{"compound": "Fe2BC3", "space_group": "Fmm2", "method": "PBEsol+SOC", "total magnetic moment per atom [μB/atom]": 0.66}
{"compound": "Co2Pt4AuNi", "space_group": "P4mm", "method": "DFT-PBEsol", "total magnetic moment per atom [μB/atom]": 0.73}
{"compound": "NiRuF6", "space_group": "P312", "system": "under uniaxial strain of -1% in the [1-100] direction", "method": "AM05", "total magnetic moment per atom [μB/atom]": 0.50}
{"compound": "RuCrSb2", "space_group": "Pmc21", "system": "parallel spins", "method": "DFT-r2SCAN", "total magnetic moment per atom [μB/atom]": 0.80}
{"compound": "CsEuTe2", "space_group": "P63/mmc", "method": "v2-sregTM", "total magnetic moment per atom [μB/atom]": 1.51}
{"compound": "HoCoC", "space_group": "P42/mmc", "method": "DFT-PBEsol", "total magnetic moment per atom [μB/atom]": 1.42}
{"compound": "K2NiCl4", "space_group": "I4/mmm", "method": "AM05", "total magnetic moment per atom [μB/atom]": 0.06}
{"compound": "PdF2-type cobalt difluoride", "system": "parallel spins", "method": "DFT-PBEsol", "total magnetic moment per atom [μB/atom]": 1.00}